rev-vdW-DF2 predicts that an ordered monolayer of the alkyne C6H10 (R-C≡CH → RCC* + ½ H2, R = butyl) on clean tungsten (110) surface (surface density 4.04 molecules per nm², 2 in each cell) has a number of gauche defects in the chains of 0 per cell, an average number of bonds formed with the substrate of 6 per molecule and an average C–W bond length (molecule–surface) of 2.22 Å.
HSE06 (relaxed in HSE06) + transition-state theory with r2SCAN prefactors predicts that an O vacancy in amorphous Ga-Zn oxide (Ga:Zn = 2:1) (168-atom sample no. 1) (remark: a learned potential made the glass; not checked against measurements) has a log10 of the defect diffusivity in cm²/s, charge +2, 100 °C of -28.5, a log10 of the defect diffusivity in cm²/s, charge +2, 200 °C of -22.7, a log10 of the defect diffusivity in cm²/s, charge +2, 300 °C of -19.0 and a log10 of the defect diffusivity in cm²/s, charge +2, 400 °C of -16.4.
PBEsol predicts that rutile-type TiO2 with 1 Al and 1 Ta substituted on the Ti sublattice per 8-formula-unit cell ((101) film strained to lattice-match RuO2, minimum-energy configuration among those sampled, P1 space group, ideal rutile coordinate system) (remark: the same calculation in PBEsol on the r2SCAN+rVV10 structure missed its lab check; for one orientation of the dopants) has a high-frequency dielectric constant along a of 6.65, a relative permittivity at optical frequencies for E ∥ b of 6.44 and an ε∞ along c of 7.48.
r2SCAN+rVV10 gives rutile TiO2 codoped with 1 Nd_Ti and 1 F_O per 8 f.u. (lowest-energy configuration found, relaxed to zero stress, space group P1, parent rutile axes with a ≤ b) (remark: this method missed its lab check; the rutile cell is partly reconstructed; the cell is polar, so this may be a frozen ferroelectric's response; undoped rutile TiO2 comes out much too soft) a soft-mode wavenumber along a of 222 1/cm, a frequency of the soft mode polarized along b of 222 1/cm, a soft-mode frequency ωs in the c direction of 113 1/cm, a soft-mode fraction of the ionic dielectric tensor component ε_ion,aa of 0.34, a b-axis soft-mode contribution normalized to the b-axis ionic dielectric constant of 0.36 and a soft-mode dielectric strength normalised to the sum over all polar phonons (E ∥ c) of 0.18.